DFT results

When ordered In<sub>0.5</sub>Al<sub>1.5</sub>O<sub>3</sub> [R3, No. 146] is calculated with DFT (PBEsol), the K<sub>0</sub> is 215 GPa.